{"compound": "RuCpEt(CO)2 adsorbed on α-cristobalite SiO2(101) with 4.9 single silanols per nm²", "system": "coverage 0.61 per nm², intact", "method": "HSE06-D3//r²SCAN+rVV10", "remark": "the same calculation in r2SCAN+rVV10 missed its lab check", "adsorption energy (negative if bound) [eV]": -0.84}
{"compound": "HexSH adsorbed on bare W(110)", "system": "coverage 0.88 per nm², intact", "method": "r²SCAN+rVV10", "remark": "this method missed its lab check; at best metastable, as a reacted form is lower in r2SCAN+rVV10", "adsorption energy (negative if bound) [eV]": -2.35}
{"compound": "TeEt2 adsorbed on hydroxylated α-Al2O3(0001), with 15.3 bridging OH per nm²", "system": "coverage 0.73 per nm², intact", "method": "HSE06-D3//r²SCAN+rVV10", "remark": "not checked against measurements", "adsorption energy (negative if bound) [eV]": -0.83}
{"compound": "atomic Cl adsorbed on hydroxylated anatase TiO2(001), with 4.7 terminal OH per nm²", "system": "coverage 0.78 per nm²", "method": "RPBE-D3//r²SCAN+rVV10", "remark": "not checked against measurements; the real surface's reconstruction is left out", "adsorption energy (negative if bound) [eV]": -0.60, "adsorption energy (against half a free Cl2 molecule) [eV]": 0.69}
{"compound": "HF on the γ-TiAl(110) surface terminated by Al", "method": "r²SCAN+rVV10//rev-vdW-DF2", "remark": "the same calculation in rev-vdW-DF2 missed its lab check; some starts fell apart, so it may be short-lived; the slab's lower magnetic state isn't used", "adsorption energy (negative if bound) [eV]": -0.28}
{"compound": "acetic acid adsorbed on Ru(0001), with a full layer of H in fcc hollows", "system": "coverage 0.99 per nm², intact", "method": "r²SCAN+rVV10", "remark": "not checked against measurements", "adsorption energy (negative if bound) [eV]": -0.38}
{"compound": "CH₃F/IrSi(011), Si-terminated, axes b < a < c", "method": "optB88-vdW//rev-vdW-DF2", "remark": "the same calculation in rev-vdW-DF2 missed its lab check", "adsorption energy (negative if bound) [eV]": -0.35, "formation energy (against CH4(g), HF(g) and H2(g)) [eV]": 0.72}
{"compound": "SiF₃I adsorbed on the Si-terminated C54 TiSi₂(111) surface", "method": "optB88-vdW//rev-vdW-DF2", "remark": "the same calculation in rev-vdW-DF2 missed its lab check", "adsorption energy (negative if bound) [eV]": -0.42, "formation energy (against HF(g), SiH4(g), HI(g) and H2(g)) [eV]": -5.01}
{"compound": "MgCp2 adsorbed on amorphous Si3N4 with 4.3 NH2 and 4.3 NH per nm²", "system": "coverage 0.86 per nm², intact", "method": "rev-vdW-DF2//r²SCAN+rVV10", "remark": "not checked against measurements; partly dissociated, with a bond stretched by over 18%; one small patch, and a learned potential made the glass; the surface is metastable, as it has a lower form", "adsorption energy (negative if bound) [eV]": -1.13}
{"compound": "Hf(OtBu)4 adsorbed on bare Cu(111)", "system": "coverage 0.67 per nm², intact", "method": "vdW-DF2", "remark": "the same calculation in r2SCAN+rVV10 missed its lab check", "adsorption energy (negative if bound) [eV]": -0.29}
{"compound": "SiMe3Cl adsorbed on a free monolayer of h-BN", "system": "coverage 0.74 per nm², intact", "method": "rev-vdW-DF2//r²SCAN+rVV10", "remark": "not checked against measurements", "adsorption energy (negative if bound) [eV]": -0.34}
{"compound": "atomic Br adsorbed on Mo(110) precovered with 8.0 N per nm²", "system": "1.12 nm² cell", "method": "r²SCAN+rVV10//rev-vdW-DF2", "remark": "the same calculation in rev-vdW-DF2 missed its lab check on clean surfaces", "adsorption energy (negative if bound) [eV]": -3.09, "change in adsorption energy from the clean surface (positive if weaker) [eV]": 1.15}
{"compound": "H₂O adsorption on Si(100)-2×1 with a single H on each atom of every dimer", "system": "coverage 0.85 per nm², intact", "method": "ωB97M-V//r²SCAN+rVV10", "remark": "not checked against measurements", "adsorption energy (negative if bound) [eV]": -0.26}
{"compound": "benzotriazole adsorbed on bare monoclinic ZrO2(-111)", "system": "coverage 0.75 per nm², intact", "method": "ωB97M-V//r²SCAN+rVV10", "adsorption energy (negative if bound) [eV]": -1.79}
{"compound": "TaBr₃ adsorbed on (10-11)-oriented ε-TaN terminated by nitrogen atoms", "method": "r²SCAN+rVV10//rev-vdW-DF2", "remark": "the same calculation in rev-vdW-DF2 missed its lab check", "adsorption energy (negative if bound) [eV]": -6.17, "formation energy (against Ta(s), HBr(g) and H2(g)) [eV]": -6.35}
{"compound": "ZrCl₄ on the hydroxylated (111) surface of cubic bixbyite In₂O₃, 3.4 bridging OH nm⁻²", "system": "coverage 0.56 per nm², intact", "method": "rev-vdW-DF2//r²SCAN+rVV10", "remark": "not checked against measurements; at best metastable, as a reacted form is lower in r2SCAN+rVV10; a bond of the surface opens", "adsorption energy (negative if bound) [eV]": -2.34}
{"compound": "HF adsorbed on amorphous HfO2 with 6.7 OH per nm²", "system": "coverage 0.84 per nm², intact", "method": "ωB97M-V//r²SCAN+rVV10", "remark": "not checked against measurements; partly dissociated, with a bond stretched by over 18%; one small patch, and a learned potential made the glass; at best metastable, as a reacted form is lower in r2SCAN+rVV10", "adsorption energy (negative if bound) [eV]": -0.81}
{"compound": "PH₃ adsorbed on Si-terminated t-MoSi₂(112)", "method": "rev-vdW-DF2", "remark": "this method missed its lab check", "adsorption energy (negative if bound) [eV]": -0.61}
{"compound": "MeOH adsorbed on Si0.5Ge0.5(100)-(2×1), with one H on each dimer atom", "system": "coverage 0.82 per nm², intact", "method": "RPBE-D3//r²SCAN+rVV10", "remark": "not checked against measurements; one random arrangement of the alloy", "adsorption energy (negative if bound) [eV]": -0.23}
{"compound": "SnCl₄ adsorption complex on an isolated two-dimensional MoS₂ single layer", "system": "coverage 0.72 per nm², intact", "method": "RPBE-D3//r²SCAN+rVV10", "remark": "not checked against measurements", "adsorption energy (negative if bound) [eV]": -0.47}
{"compound": "N₂H₄(ads) on Ir(111) (1.2 CH3C5H4/nm² preadsorbed)", "system": "1.61 nm² cell", "method": "RPBE//rev-vdW-DF2", "remark": "the same calculation in rev-vdW-DF2 missed its lab check on clean surfaces", "adsorption energy (negative if bound) [eV]": -0.65}
{"compound": "SiI₃CH₂CHCH₂/PtSi(011), Si-terminated, axes b < a < c", "method": "optB88-vdW//rev-vdW-DF2", "remark": "the same calculation in rev-vdW-DF2 missed its lab check", "adsorption energy (negative if bound) [eV]": -2.08, "formation energy (against CH4(g), SiH4(g), HI(g) and H2(g)) [eV]": -1.37}
{"compound": "SiH3(NMe2) adsorbed on fluorinated bixbyite Y2O3(111), with 3.1 bridging F per nm²", "system": "coverage 0.52 per nm², intact", "method": "RPBE-D3//r²SCAN+rVV10", "remark": "not checked against measurements", "adsorption energy (negative if bound) [eV]": -0.97}
{"compound": "Cl/CoSi₂(111) (adatom, Si-terminated surface, preadsorbed CH₂CHCH₂ at 6.3 nm⁻²)", "system": "1.12 nm² cell", "method": "rev-vdW-DF2", "remark": "this method missed its lab check on clean surfaces; the surface itself rearranges; the layer rearranges into a higher form than its reference, and a lower one may exist; the search may have missed a lower arrangement of the layer", "adsorption energy (negative if bound) [eV]": -3.20, "change in adsorption energy from the clean surface (positive if weaker) [eV]": 0.03}